First-principles data

formula; symmetry; system; functional; remark; result
F diffusion along the Σ3(112)[1-10] symmetric tilt GB in fcc Ir; -; -; GGA-PBEsol; the same calculation in r2SCAN missed its lab check; "activation energy including any defect formation (along [1-10]) 1.85 eV; activation energy including any defect formation (along [11-1]) 3.56 eV; activation energy in the easiest direction minus the bulk's -1.42 eV; activation energy in the easiest direction minus the bulk's, plus the segregation energy -2.76 eV"
diamond-cubic Ge; Fd-3m; Ta on Ge's site, at the measured lattice, charge -1, spin 1, about Td symmetry, nucleus: Ge with 3 Ge at 2.44 Å and 1 Ta at 2.52 Å, 2.52 Å from the atom with the most spin, mean of 4 alike; DD-PBE0 on HSE06 geometries; -; net spin on the atom (in its Voronoi cell) 0.058 electrons
the gas-phase abstraction Ru(CH2CHCHCH2)(PhEt) + O → Ru(cyclo[C(CH2CH2)CHCHCHCHCH])(CH2CHCHCH2) + OH; -; PhEt: ethylbenzene; PBE0-D3(BJ)//ωB97X-D3(BJ) (ωB97X-V for some structures); "the same calculation in ωB97M-V missed its lab check on activation energies; the saddle lies below the separated products"; activation enthalpy at 298 K (from separated reactants, triplet path) -115.5 kJ/mol
clean (110) surface of molybdenum; -; band of the antisymmetric C-H stretch of CH3 bonded to Si (2 modes per cell) at the reacting site before the step Cl* + SiMe3* → SiMe3Cl (earlier: SiMe3Cl dissociates at its bond to Cl), supercell cross-section 1.1 nm²; rev-vdW-DF2; such values missed their lab check in r2SCAN+rVV10; harmonic wavenumber (intensity-weighted mean) 2999 cm-1
oxygen vacancy near the interface between nitrided SiO2 and the polar faces of 4H-SiC; -; 0.4 Å into the amorphous SiO2 from interface 1, the Si face, (0001), of 4H-SiC against nitrided SiO2, total charge 0, reaction: Si-Si + HF → Si-F + H-Si; r²SCAN + transition-state theory with a kT/h prefactor; "one path at one site in one model; may include a change elsewhere in the stack; not checked against measurements"; "log10 of the zero-point-corrected forward rate per second (at 125 °C) 2.4; log10 of the zero-point-corrected forward rate per second (at 400 °C) 6.9; log10 of the zero-point-corrected reverse rate per second (at 125 °C) -16.8; log10 of the zero-point-corrected reverse rate per second (at 400 °C) -4.4"
isolated slab with 8 metal-atom layers built from bulk P42/nmc ZrO2 in the (112) orientation; -; indexed using lattice constants 3.6 × 3.6 × 5.2 Å, uncoated, variable-cell relaxation in plane, as-cut area basis; one-shot HSE06 on r²SCAN+rVV10 orbitals and geometries; "not checked against measurements; the film left that phase as it relaxed, and what it became depends on the search"; "excess energy per surface area (mean of both faces, relative to the crystal) 0.897 J/m²; energy relative to the bulk monoclinic (P21/c) phase 355.6 meV per cation"
amorphous phase of InGaZnO4 (3 K/ps quench); -; "O atom (bonded to 1 In and 2 Zn; 3.54 Å from the defect) at an O vacancy holding one H (charge -1; as H on metal; the missing O was bonded to 3 Ga; nearest metals Ga at 1.7 Å, Ga at 2.0 Å, Ga at 2.2 Å, Ga at 3.0 Å and Zn at 3.3 Å)"; r2SCAN meta-GGA; "such values missed their lab check; a learned potential made the glass; metals trap two of the electrons, and in HSE06 such forms are almost never as stable as charge +1"; "quadrupole coupling C_Q of ¹⁷O 4.22 MHz; field-gradient asymmetry η 0.44"
antipolar Pbca-HfO2 with 3.12% of the host cations replaced by lanthanum and 3.12% by vanadium; -; stress-free, Hf30LaVO64 SQS supercell, one configuration; DFT-LDA; not checked against measurements; energy relative to the polar Pca21 phase -19.3 meV per formula unit